Simulation summary

C24H20Cl2CuN4O4 (P-1) / r2SCAN+rVV10 / nearest neighbours (H–Cl) 2.20 Å